Compound & Case & Functional & Remark & Isotropic ⁷⁷Se hyperfine coupling a [MHz] & Axial ⁷⁷Se hyperfine coupling b (A∥ = a + 2b) [MHz] \\
\hline
silicon-I & $\mathrm{Al_{Si}}$–$\mathrm{Se_{Si}}$ complex, charge 0, spin 1/2, about C3v symmetry, nucleus: Se with 3 Si at 2.50 to 2.51 Å and 1 Al at 2.55 Å, part of the defect, 2.5 Å from the atom with the most spin & PBEsol on HSE06 geometries & probably depends on the cell's size; the isotropic part lacks core polarization; in a test radical the isotropic part was over 25% off the all-electron value & 1048 & 8.60 \\